optB88-vdW on rev-vdW-DF2 geometries run on Rh(111) (clean surface), ordered monolayer of the phosphonic acid C11H23O3P (R-PO(OH)2 → RPO3H* + ½ H2, R = undec-10-enyl), 4.02 molecules per nm², 1 per cell (remark: this kind of calculation missed its lab check; such changes were mostly too negative; noisy by about 0.05 eV) finished: change in work function after coating (Δφ) = -1.43 eV
optB88-vdW on rev-vdW-DF2 geometries run on Al(111) (clean surface), ordered monolayer of the carboxylic acid C13H10O2 (R-COOH → RCOO* + ½ H2, R = biphenyl-4-yl), 4.15 molecules per nm², 2 per cell (remark: this kind of calculation missed its lab check; such changes were mostly too negative; noisy by about 0.05 eV; a thicker slab binds a little more weakly) finished: change in work function after coating (Δφ) = -1.38 eV
BEEF-vdW on rev-vdW-DF2 geometries run on bare (101) surface of anatase TiO2, ordered monolayer of the thiol C6H6S (R-SH → RS* + H*, R = phenyl, H* on a surface anion), 5.17 molecules per nm², 2 per cell (remark: this kind of calculation missed its lab check; such changes were mostly too negative; not every molecule is bonded to the surface; protons moved, so the layer isn't quite the equation's product) finished: WF shift vs. uncoated substrate (flat-band vacuum-level step) = -1.29 eV
rev-vdW-DF2 run on Nb(110) (clean surface), ordered monolayer of the thiol C12H26S (R-SH → RS* + ½ H2, R = dodecyl), 3.72 molecules per nm², 2 per cell (remark: this kind of calculation missed its lab check; such changes were mostly too negative) finished: change in work function after coating (Δφ) = -1.90 eV
r2SCAN+rVV10 on rev-vdW-DF2 geometries run on clean rutile SnO2(110), ordered monolayer of the thiol C12H10S (R-SH → RS* + H*, R = biphenyl-4-yl, H* on a surface anion), 3.11 molecules per nm², 2 per cell (remark: this kind of calculation missed its lab check; sensitive to the slab's thickness; such changes were mostly too negative) finished: WF shift vs. uncoated substrate (flat-band vacuum-level step) = -1.21 eV
BEEF-vdW on rev-vdW-DF2 geometries run on bare (10-10) surface of GaN, ordered monolayer of the sulfonic acid C6H6O3S (R-SO3H → RSO3* + H*, R = phenyl, H* on a surface anion), 2.43 molecules per nm², 2 per cell (remark: this kind of calculation missed its lab check; such changes were mostly too negative) finished: WF shift vs. uncoated substrate (flat-band vacuum-level step) = -0.52 eV
optB88-vdW on rev-vdW-DF2 geometries run on bare ZrN(100), ordered monolayer of the amine C18H39N (R-NH2 → RNH2*, R = octadecyl), 3.82 molecules per nm², 2 per cell (remark: this kind of calculation missed its lab check; such changes were mostly too negative; noisy by about 0.05 eV; its size may be too small, as electrons can leak through the layer) finished: change in work function after coating (Δφ) = -1.10 eV
rev-vdW-DF2 run on bare tetragonal SrTiO3(001), SrO-ended, ordered monolayer of the phosphonic acid C8H19O3P (R-PO(OH)2 → RPO3H* + H*, R = octyl, H* on a surface anion), 4.95 molecules per nm², 3 per cell (remark: this kind of calculation missed its lab check; such changes were mostly too negative) finished: WF shift vs. uncoated substrate (flat-band vacuum-level step) = 1.72 eV